DFT results

Ag1 Y3 [P4/mmm, #123] by DFT (r2SCAN) → cell volume per atom 29.0 Å^3/atom